SiO2 on (001)-oriented Si with 1.5% compressive biaxial strain applied, Si atom (bonded to 1 H at 1.47 Å, 1 O at 1.65 Å and 2 Si at 2.28 to 2.31 Å; bonded to the added O; 1.2 Å into the Si from the interface) at interstitial O (charge 0; 0.1 Å into the Si from the interface) in a stack / HSE06 ΔSCF (remark: atoms' shifts narrowly missed their lab check; one small model of the interface; the frozen core made Si's shifts 12% too large in test molecules) / Si 2p BE shift (zero at the mean line inside defect-free Si) 0.84 eV